Simulation summary

HfTaSe4, sheet | DFT-r2SCAN | work function Φ 4.91 eV
NbPt₂Se₃S₃, two-dimensional (2D) nanosheet | PBE+D3(BJ) (remark: doubtful) | work function Φ 5.42 eV
MoReSe₄, two-dimensional (2D) nanosheet, in-plane uniaxial ε = +1.6%, ⊥ shortest lattice translation, other dimensions kept constant | DFT-PBEsol | work function Φ 4.43 eV
Re₂SSe₃, two-dimensional (2D) nanosheet | DFT-PBE (remark: doubtful) | work function Φ 4.17 eV
WTaTe4, sheet | RPBE | work function Φ 4.72 eV
WS₂, two-dimensional (2D) nanosheet, ε_biax = +1% in plane | PBEsol+SOC | work function Φ 5.73 eV
PdNb2S6, sheet | DFT-PBEsol | work function Φ 5.73 eV
ZrSnSe₄, two-dimensional (2D) nanosheet, -2.4% in-plane uniaxial strain perpendicular to the shortest lattice vector | DFT-PBE | work function Φ 5.83 eV
TiSn₂Se₆, two-dimensional (2D) nanosheet, uniaxial ε = -1.5% along the shortest lattice translation | DFT-PBE | work function Φ 5.65 eV
HfSeTe, two-dimensional (2D) nanosheet | DFT-PBE | work function Φ 4.75 eV
Ti₄S₄Te₃Se, two-dimensional (2D) nanosheet, ε_biax = +1.2% in plane | DFT-PBE | work function Φ 4.73 eV
TaMo₃S₈, two-dimensional (2D) nanosheet | PBEsol+SOC | work function Φ 5.84 eV